Simulation summary

PtNi2Cu3 [Pm] by r²SCAN -> lattice constant a 2.605 Å, lattice constant b 4.193 Å, lattice constant c 6.665 Å, density 11.70 g/cm³, mean distance to the nearest neighbour 2.480 Å, mean distance from Ni to its 12 nearest neighbours 2.548 Å
Na2AgPO4 [I-42m] by r²SCAN -> lattice constant a 4.867 Å, lattice constant c 9.143 Å, density 3.816 g/cm³, mean distance to the nearest neighbour 1.826 Å, shortest distance between two atoms 1.546 Å